Within rev-vdW-DF2, a two-dimensional (2D) nanosheet of TaCo2Te3 (P2_1/m, No. 11) (2-layer) is found to have a mean density of states in a window of roughly ±0.2 eV centred on E_F of 0.757 states/eV per atom, a spin polarisation near the Fermi level of -14.08 % and a highest spin magnetic moment among all atomic sites of 1.161 μB.